formula & symmetry & case & theory & remark & result \\
\hline
BaCoSi & P4/nmm & - & HSE03 & - & net magnetic moment μ 0.08 μ_B/atom \\
Cs2MgI4 & I4/mmm & neutral I vacancy (next to 2 Mg), 35-atom cell, from the pure elements & PET-OMat-S (machine-learned potential) & - & defect formation energy 2.02 eV \\
hexagonal Y$_{3}$Pd$_{3}$Ag$_{2}$ & P6$_{3}$/mcm & - & hybrid DFT (HSE06) & doubtful: it includes the strain energy of another functional's geometry & formation enthalpy -0.71 eV/atom \\
IrPd2AgO6 & R3 & - & DFT-LDA & - & mean density of states in a window of roughly ±0.4 eV centred on E$_{F}$ 0.644 states/eV per atom \\
tetragonal Sc$_{4}$Bi$_{2}$O (100) surface & I4/mmm & film 4.3 angstroms in thickness & DFT (PBEsol) & - & surface energy γ 1.06 J/m2 \\
D019 Mn$_{3}$Ga & - & W$_\text{Ga}$ defect, sublattice concentration 1/6 & DFT (PBEsol) & not the ground state; doubtful & substitution energy 0.34 eV \\
Sc4Ir2Si & - & (0001) film, about 15 Å thick (on the ordered crystal's own axes), with Hf for the outermost Sc & DFT-LDA & - & mean density of states in a window of roughly ±0.2 eV centred on E$_{F}$ 0.713 states/eV per atom \\
monoclinic GeSi$_{5}$ & Cc & P$_\text{Si}$ defect (site 3 of 5), sublattice concentration 1/60 & DFT (PBEsol) & - & substitution energy 0.12 eV \\
alpha-silver metavanadate (001) surface & - & film 10.6 angstroms in thickness & DFT (r2SCAN) & - & average nearest-neighbor distance 1.798 Å; geometric slab thickness excluding atomic radii 10.28 Å; shortest nearest-neighbor distance 1.622 Å \\
ilmenite-type zinc metastannate & - & Nb$_\text{Zn}$ defect, sublattice concentration 1/8 & DFT-LDA & doubtful: it includes the strain energy of another functional's geometry & substitution energy -0.10 eV \\
Zr4CoNi & Cmme & - & DFT (PBEsol) & - & mean density of states in a window of roughly ±0.4 eV centred on E$_{F}$ 1.164 states/eV per atom \\
trigonal FeCo$_{3}$Pd$_{2}$ (11$\bar{2}$0) surface & P3m1 & film 3.9 angstroms in thickness & DFT (r2SCAN) & doubtful & degree of spin polarisation around E$_{F}$ -64.48 % \\
rhombohedral Sc$_{6}$IrO$_{12}$ & R$\bar{3}$ & H$_\text{i}^{×}$ defect, supercell size: 38 atoms & hybrid DFT (HSE06) & - & largest displacement of a host atom 0.388 Å \\
Pb7F12Cl2 & P-6 & neutral F vacancy (1-fold site), 42-atom cell & hybrid DFT (HSE06) & - & calculated largest gap near E$_{F}$ 3.364 eV; calculated HOMO-LUMO gap 1.118 eV; net μ$_{spin}$ per cell 1 Bohr magnetons; maximum local spin moment 0.143 Bohr magnetons \\
rhombohedral NaZrS$_{2}$ (11$\bar{2}$0) surface & R$\bar{3}$m & film 7.2 angstroms in thickness & TM & doubtful: it includes the strain energy of another functional's geometry & surface energy γ 0.90 J/m2 \\
trigonal Ba$_{3}$ZrFe$_{2}$O$_{9}$ & P$\bar{3}$m1 & K$_\text{Ba}$ defect (site 2 of 2), sublattice concentration 1/9 & hybrid DFT (HSE06) & doubtful: the cell isn't fully relaxed & substitution energy 3.97 eV \\